DFT results

CoPt3 in Pm-3m, +3% biaxial strain in the (001) plane by HSE06 hybrid DFT (remark: without LO-TO splitting) -> ω_max(Γ) 200 cm^-1
AgBi3S6 in P-1, +1.6% uniaxial strain along [010], other dimensions held by PET-OMat-S (machine-learned potential) (remark: without LO-TO splitting) -> ω_max(Γ) 294 cm^-1